compound; case; theory; remark; mean ICOHP of the intact back bonds to C before the modification (surface Si bonded to 1 Cl of the added atoms) [eV]; mean ICOHP of the intact back bonds to C after the modification (surface Si bonded to 1 Cl of the added atoms) [eV]
4H-SiC(0001) surface with every top-layer Si capped by one H, after 6.1 H per nm² are exchanged for Cl; cell area 0.98 nm²; r²SCAN+rVV10; "from a provisional projection; on the hexagonally stacked one of this polytype's two terraces"; -7.02; -7.14